First-principles data

We ran DFT (PBE) on GaScN2 (R-3m) ((0001) plane strained biaxially by -1%) and found that its computed smallest direct gap is 2.751 eV.
When WMo3S8 (Pmm2) (+2% biaxial strain in the (010) plane) is calculated with GFN1-xTB (tight binding) (remark: doubtful: it relaxed to a cell whose proportions differ from the given one's by over 8%), the computed smallest direct gap is 1.037 eV.
We ran DFT (PBE) on Al2YLaO6 (P4/mmm) and found that its computed smallest direct gap is 3.536 eV.
We ran HSE06@PBE on HfIn2SrO6 (R32) (pressurized to 12 GPa) and found that its computed smallest direct gap is 4.337 eV.
We ran HSE06@PBE on BaFCl (F-43m) (at 4 GPa) and found that its computed smallest direct gap is 8.264 eV.
When Cd4S2SeTe (Pm) (pressurized to 1 GPa) is calculated with HSE06@PBE, the computed smallest direct gap is 1.094 eV.
We ran SCAN on a two-dimensional structure of BiSbSe2Te (+2% in-plane biaxial strain) and found that its computed smallest direct gap is 1.145 eV.
When a two-dimensional structure of As2S3 (arsenic(III) sulfide) is calculated with r2SCAN meta-GGA, the computed smallest direct gap is 1.425 eV.
We ran HSE06@PBE on ZnTlY3P4 (P-43m) ((001) plane strained biaxially by -0.8%) and found that its computed smallest direct gap is 2.231 eV.
We ran revTPSS on Ti2SrSnO6 (P4/mmm) and found that its computed smallest direct gap is 1.687 eV.
We ran GW (G0W0 from PBEsol) on HfZr3O8 (I-42m) and found that its computed smallest direct gap is 5.803 eV.
When rock-salt PbSe (Fm-3m) (-1% biaxial strain in the (001) plane) is calculated with DFT (PBEsol), the computed smallest direct gap is 0.217 eV. Measurements on unstrained PbSe (rocksalt, Fm-3m) find a smallest direct gap of 0.29 eV (300 K, direct).